Calculated properties

crystal  symmetry  theory  remark  energy of mixing ΔE_mix (reference states: Cs2ZnF5 and Cs2ZnCl5, both in space group P4/mmm) [meV per atom]
Cs2ZnCl3F2  Amm2  r²SCAN  doubtful: the cell and its end members may not have kept one structure  -0.174